Calculated properties

At the a mean-field microkinetic model on optB88-vdW//rev-vdW-DF2 (worse than guessing on published processes) level, thermal ALD of Al3Ti on Al-terminated Al3Ti(110) from TiBr4, then AlCl3, then H2 (doses: 10 Pa for 2 s then 100 Pa for 10 s then 100 Pa for 10 s, with 5 s purges) (remark: this model missed its lab check; saturation is unsure, as dense layers rebuild the surface; no growth of Al3Ti; that may be false, as this functional puts deposition too far uphill; the outcome rests on a by-product's vapour pressure, which is very unsure) shows a net Al growth per cycle (200 °C) of -0.019 atoms/nm² and a net Ti growth per cycle (200 °C) of -0.0065 atoms/nm².
According to r2SCAN+rVV10//rev-vdW-DF2, BN on Al/Rh-terminated RhAl(110) (remark: the same calculation in rev-vdW-DF2 missed its lab check) has a formation energy (against BH3(g), NH3(g) and H2(g)) of -0.61 eV.
According to r2SCAN+rVV10, the reaction GaCH3(g) + NH2* → NH(GaH(CH3))* (insertion in a surface bond) at a surface Ga atom on H/GaN(0001), with the reaction site excluded from the H coverage (H on 3 of every 4 surface atoms, including a neighbouring Ga, 1.05 nm² slab cell) (remark: the surface rearranged as it relaxed) has a length of the new Ga-N bond in the product of 1.82 Å and a length of the new Ga-H bond in the product of 1.85 Å.
At the HSE06 hybrid DFT level, a substitutional fluorine impurity (F_O) in amorphous InGaZnO4 prepared by melt quenching at 270 K/ps (oxygen site, nearest neighbors in the defect-free cell: Ga 1.84 Å, Zn 2.05 Å, In 2.14 Å, Zn 2.18 Å) (remark: a learned potential made the glass; not checked against measurements; one site in one model) shows a reaction energy of filling the O vacancy (negative if favourable) (from ½F2, charge 0 when empty and +1 when filled, Fermi level at the conduction band minimum) of -4.36 eV and a reaction energy of filling the O vacancy (negative if favourable) (from ½F2, charge +2 when empty and +1 when filled, Fermi level at the conduction band minimum) of -5.54 eV.
According to r2SCAN + transition-state theory with r2SCAN vibrations, a single silicon adatom on the silicon-terminated (010) face of CrB-structured ZrSi (bulk-truncated surface, most stable termination) (remark: this method missed its lab check on pure metals' adatoms) has a log10 of the defect's own diffusion coefficient in cm²/s at 300 °C (across [001]) of -10.8, a log10 of the surface mass-transport diffusivity δD in cm³/s at 100 °C (across [001], stoichiometric crystal) of -30.8, a log10 of the surface mass-transport diffusivity δD in cm³/s at 300 °C (across [001], stoichiometric crystal) of -23.4 and a log10 of the surface mass-transport diffusivity δD in cm³/s at 400 °C (across [001], stoichiometric crystal) of -21.4.
At the ωB97X-D3(BJ) level, the post-reactive complex for WOCl4 + AlI3 → WOCl3I + AlClI2 (ligand exchange, gas phase) (singlet spin state) shows a W-Cl distance (bond that the reaction breaks) of 2.71 Å, a W-Cl Mayer bond order (bond that the reaction breaks) of 0.40, a Al-I distance (bond that the reaction breaks) of 5.41 Å, a Al-I Mayer bond order (bond that the reaction breaks) of 0.00, a W-I distance (bond that the reaction forms) of 2.57 Å and a W-I Mayer bond order (bond that the reaction forms) of 1.29.
At the transition-state theory on ωB97M-V//r2SCAN+rVV10 level, tetrakis(dimethylamido)hafnium adsorbed on a full inhibitor layer of butanethiol (bound by BuSH + OH* → C4H9S* + H2O; 3.0 per nm²), less one molecule per cell, on hydroxylated monoclinic ZrO2 (-111) surface with a bridging OH density of 4.5 nm⁻² (10 Pa gas pressure, 1.33 nm² cell) (remark: not checked against measurements; with estimated vibrations) shows a log10 of the equilibrium fractional coverage by the intact molecule, ignoring reactions (250 °C) of -4.5.
At the harmonic transition-state theory on optB88-vdW//rev-vdW-DF2 level, the reaction Ru(Me-amd)2* + H* → Ru(Me-amd)* + HMe-amd* on Ru(0001) (HMe-amd: N,N'-dimethylacetamidine, Me-amd: N,N'-dimethylacetamidinate) (remark: the same calculation in rev-vdW-DF2 missed its lab check on barriers; the path may rise further; a much lower path may exist; only an estimate, as no saddle converged) shows a log10 of the forward rate constant in s⁻¹ (200 °C, per site at unit coverages) of 0.1, a log10 of the forward rate constant in s⁻¹ (300 °C, per site at unit coverages) of 2.7, a log10 of the forward rate constant in s⁻¹ (400 °C, per site at unit coverages) of 4.5 and a log10 of the backward rate constant in s⁻¹ (300 °C, per site at unit coverages) of 6.3.
At the rev-vdW-DF2 level, the reaction Ni(iPr-dad)2(g) + 2 SiH2Cl2(g) → NiSi(s) + SiCl2(g) + 2 CH3CN(g) + 5 C2H2(g) + 2 HCN(g) + 8 H2(g) + 2 HCl(g) (iPr-dad: 1,4-diisopropyl-1,4-diazabutadiene) (remark: this method missed its lab check, putting depositions too far uphill) shows an electronic reaction energy of 21.77 eV, a reaction free energy with each gas at 1 bar (200 °C) of 7.29 eV, a reaction free energy with each gas at 1 bar (300 °C) of 4.78 eV and a reaction free energy with each gas at 1 bar (400 °C) of 2.25 eV.
According to B2GP-PLYP-D3(BJ)//ωB97X-D3(BJ), the gas-phase ion-pair formation e⁻ + Ni(vtms)(CO)2 → Ni(vtms)(CO)⁻ + CO⁺ + e⁻ (vtms: vinyltrimethylsilane) (remark: not checked against measurements; the double hybrid and the other functionals disagree; spin-contaminated) has a thermochemical threshold energy at 0 K of 16.90 eV.
According to HISS, the O self-interstitial (O(i)) in monoclinic hafnium oxide (space group #14) (spin magnetic moments of 0 and 1 μB in charge states +2 and +1, respectively) (remark: a lower electronic state was found; the carrier changes its orbital on the way; the host also self-traps holes; such barriers missed their lab check, and real ones can be far lower) has a classical capture barrier from the configuration-coordinate curves (hole capture at charge +1) of 0.20 eV.
According to DD-PBE0, an interstitial O2 molecule in a-InGaZnO of composition In:Ga:Zn = 2:1:2 (for E_F at the CB minimum and a reservoir of O2 gas, at the edge of a void where it settles at charge 0 as triplet O2 with a 2.36 Å O–Zn bond, the remaining O having zero metal coordination) (remark: a learned potential made the glass; not checked against measurements, and a related check on crystals missed; without dispersion; one site in one model) has a formation energy (charge 0) of 1.37 eV, a formation energy (charge -1) of 0.64 eV and a formation energy (charge -2) of 0.09 eV.
According to ωB97X-D3(BJ), gaseous TaO(NH2)⁺ (doublet, cation of: amidooxotantalum) has a zero-point energy of 0.788 eV, a lowest harmonic wavenumber of 278 cm-1 and a highest harmonic wavenumber of 3616 cm-1.
At the transition-state theory on optB88-vdW//r2SCAN+rVV10 level, the reaction O-H* + HfCl4 → O-HfCl3* + HCl at a full inhibitor layer of acetylacetone (enol) (bound by Hacac + OH* → C5H7O2* + H2O; 2.0 per nm²) on amorphous TiO2 with 4.1 OH/nm² (10 Pa gas pressure, 1.46 nm² cell) (remark: not checked against measurements; one patch of a glass that a learned potential made; with estimated vibrations) shows a log10 of the net rate per site in s⁻¹, ignoring competing reactions (150 °C) of 4.1, a log10 of the net rate per site in s⁻¹, ignoring competing reactions (250 °C) of 4.1 and a log10 of the net rate per site in s⁻¹, ignoring competing reactions (350 °C) of 4.1.
According to scalar-relativistic CCSD(T), the P–Ru pair (neutral atoms, isolated) (lowest electronic state found, relative to the separated-atom limit) (remark: not checked against measurements) has an interaction energy (0.5 Å apart) of 1225.5 eV, an interaction energy (0.6 Å apart) of 702.7 eV, an interaction energy (0.7 Å apart) of 428.0 eV, an interaction energy (0.8 Å apart) of 267.4 eV, an interaction energy (0.9 Å apart) of 166.0 eV and an interaction energy (1 Å apart) of 100.9 eV.
At the ωB97M-V without VV10//ωB97X-D3(BJ) level, gaseous InEtCl2 (name: dichloro(ethyl)indium) (remark: not checked against measurements) shows a mean static electronic polarizability of 13.4 Å³.
At the transition-state theory on rev-vdW-DF2//r2SCAN+rVV10 (no better than guessing on published processes) level, the initial uptake of bis(cyclopentadienyl)dimethylhafnium after the inhibitor (dimethylamino)trimethylsilane (100 Pa; a full layer wherever it stays) on clean W(110) vs. a-Si3N4 bearing 4.3 NH2/nm² and 4.3 NH/nm² (precursor pressure at the surface 10 Pa) (remark: this method missed its lab check on sticking probabilities; first steps on ideal surfaces, not a film's selectivity; one patch of a glass that a learned potential made; the limits are for a further step that takes 1 s or no time; the slab has a lower form; this approach missed its lab check on selectivity; uptake on W(110) is rough) shows a lower limit of log10 of the uptake rate on W(110) over that on Si3N4 (350 °C) of -11.3 and a upper limit of log10 of the uptake rate on W(110) over that on Si3N4 (350 °C) of -9.1.
At the optB88-vdW//rev-vdW-DF2 level, cyclo[CCH(O)CH2CH2CCHCH2CH2]* on Ir(111) (remark: the same calculation in rev-vdW-DF2 missed its lab check) shows a formation energy (against H2O(g), CH4(g) and H2(g)) of 6.82 eV.
According to LC-ωPBE-D3(BJ)/SMD//B3LYP-D4, the aqueous cleavage of the Si-O bond of Si(CH3)(OH)2-OSiH3 (a cluster model of a low-k organosilicate) by water (helped by HF) (3 further explicit waters, etchant at 1 mol/L, direct path with no adduct) (remark: this method missed its lab check) has a Gibbs energy of the reactant complex relative to the separated reactants (25 °C) of 20.0 kJ/mol, a Gibbs energy of the transition state relative to the separated reactants (Si-O forms, Si-O breaks and 5 H transfers, 25 °C) of 94.3 kJ/mol and a Gibbs energy of the product complex relative to the separated reactants (25 °C) of 43.0 kJ/mol.
According to B3LYP-D4/C-PCM with 12 explicit outer waters, aqueous [MoO2(C3H5O3)(OH)(H2O)] (octahedral, singlet, ligand bound by 1 alcohol O and 1 carboxyl O, protonated at carboxyl O; ligand, in any protonation state: L-lactate) has a number of hydrogen bonds accepted from the outer waters of 4.
According to LAK on r2SCAN geometries, an O atom (bonded to 3 Ga; to 4 Ga without the defect; 2.62 Å from the defect) at interstitial H (charge -1; as H on metal; nearest metals Ga at 1.6 Å, Ga at 2.3 Å, Ga at 2.6 Å, Ga at 2.7 Å and Ga at 3.1 Å) in amorphous Ga2O3 (remark: such values missed their lab check; a learned potential made the glass; usually not the lowest form at this charge; includes a lasting rearrangement of the glass) has a quadrupole coupling C_Q of ¹⁷O of 4.37 MHz.
According to HSE06 ΔSCF on r2SCAN+rVV10 geometries, an F atom (bonded to C of the surface) of reacted F2 (split into F (on Si) and CH3F (with CH3 from the slab, with no bond to the surface)) on amorphous SiO2 surface at a coverage of 4.1 Si-CH3 groups per nm² (adsorbed at a surface density of 0.69 × 10¹⁴ per cm²) (remark: not checked against measurements; one small patch, and a learned potential made the glass; other products may be lower) has a core-level F 1s binding-energy shift (relative to F bonded to F in gaseous F2) of -5.76 eV.
At the LC-ωPBE-D3(BJ)/SMD//B3LYP-D4 level, Ge-O bond breaking by HCl(aq) in GeO2 modeled as a GeF3-OGe(OH)3 cluster (with 3 extra water molecules treated explicitly, 1 mol L⁻¹ preassembled etchant, via an associative pathway) (remark: this method missed its lab check; no saddle was found, so a constrained structure stands in for it) shows a Gibbs energy of the first transition state relative to the separated reactants (Ge-O forms, 25 °C) of 14.7 kJ/mol.
According to HSE06 on r2SCAN geometries, a Zn atom (bonded to 4 O; 3.58 Å from the defect) at an O vacancy (charge 0; the missing O was bonded to 1 In, 1 Ga and 2 Zn; nearest metals Ga at 1.7 Å, In at 1.9 Å, Zn at 2.4 Å, Zn at 2.9 Å and Zn at 2.9 Å) in amorphous In-Ga-Zn oxide (In:Ga:Zn = 3:1:2) (remark: such values missed their lab check; a learned potential made the glass; includes a lasting rearrangement of the glass) has a quadrupole coupling C_Q of ⁶⁷Zn of 27.0 MHz.
According to ωB97M-V/SMD//B3LYP-D4, the third transition state in the aqueous cleavage of the Ge-Si bond of Ge(OSiH3)2(SiH3)-SiH3 (a cluster model of SiGe under its native oxide) by OH⁻ (3 further explicit waters, etchant at 1 mol/L, associative path; at this point: H transfer) has an intrinsic atomic orbital charge on the central Ge of 1.29 e and an intrinsic atomic orbital charge on the leaving Si of -0.05 e.
At the r2SCAN meta-GGA level, P at an interstitial site (P(i)) in C-type dysprosium oxide shows a Bader charge of the P atom (defect charge +5) of 3.87 e, a Bader charge of the P atom (defect charge +3) of 2.30 e, a Bader charge of the P atom (defect charge +1) of 0.82 e, a Bader charge of the P atom (defect charge -1) of -0.43 e and a Bader charge of the P atom (defect charge -3) of -1.65 e.
At the rev-vdW-DF2//r2SCAN+rVV10 level, the reaction O-H* + ZrCp(NMe2)3 → O-Zr(C5H5)(NMe2)2* + HNMe2 (first ligand exchange) on hydroxylated α-Al2O3(0001) with 15.3 bridging OH/nm² (cell cross-section 1.37 nm² parallel to the surface) (remark: not checked against measurements; includes a rearrangement after desorption) shows a desorption energy of the gaseous product of -0.44 eV.
At the optB88-vdW//rev-vdW-DF2 level, the reaction MoCp(CO)2(NO)* → MoCp(CO)2* + NO* on Mo(110) precovered with 1.1 (Cp) per nm² (1.75 nm² of surface per periodic cell) (remark: the same calculation in rev-vdW-DF2 missed its lab check on clean surfaces' barriers; only an estimate, as no saddle converged; the clean surface's value is doubtful) shows an energy of the transition state less that on the clean surface, both relative to the gas of -0.09 eV.
At the r2SCAN meta-GGA level, a body-centered cubic Mo0.75Ti0.25 random alloy midway through 1/2[1-11] slip on the (110) plane (segregation not included) (remark: rough) shows an expansion normal to the fault of 0.19 Å.
At the LAK + Boltzmann transport with a constant relaxation time level, AlB2-type tantalum diboride (space group #191) (r2SCAN-optimized geometry) (remark: the same calculation in r2SCAN missed its lab check on Hall coefficients for a constant mean free path) shows an ordinary weak-field Hall coefficient at 295 K (negative if electron-like) (field along a) of -1.13 ×10⁻¹⁰ m³/C, an ordinary weak-field Hall coefficient at 295 K (negative if electron-like) (field along c) of -1.02 ×10⁻¹⁰ m³/C and an ordinary weak-field Hall coefficient at 295 K (negative if electron-like) (averaged over directions) of -1.10 ×10⁻¹⁰ m³/C.
At the r2SCAN meta-GGA level, tetragonal (P42/nmc) HfO2 with Al on 6.25% of the cation sites and Nb on 6.25% of the cation sites (clamped to the polar phase's (001) plane at 0% biaxial strain, in its own lowest orientation, one quasi-random Hf28Al2Nb2O64 cell) (remark: not checked against measurements; the tetragonal cell is distorted, and is tetragonal only on average) shows a shortest edge of the pseudocubic cell of 4.991 Å, a middle edge of the pseudocubic cell of 5.096 Å and a longest edge of the pseudocubic cell of 5.257 Å.
At the PBE0-D3(BJ) level, the gas-phase reaction AsH2(NEtMe) → AsH2 + NEtMe shows a As-N distance to the leaving ligand in the reactant of 1.846 Å, a total Wiberg-Mayer bond order to the leaving ligand of 0.93, a relaxed force constant of the bond that breaks of 293 N/m, a Bader charge on the leaving ligand in the reactant of -0.46 e and an electronic dissociation energy to unrelaxed fragments of 239 kJ/mol.